Simulation summary

Formula & Space group & Method & Layer thickness between outermost nuclei [Å] & Layer strain when freed [%] & Layer spacing in the crystal [Å] & Shortest contact between layers [Å] \\
\hline
Ni$_2$Se & Cmcm & r²SCAN+rVV10 & 4.70 & -0.4 & 7.26 & 3.62 \\
Al2Se2S & C2/m & r²SCAN+rVV10 & 7.24 & 0.0 & 9.84 & 3.98 \\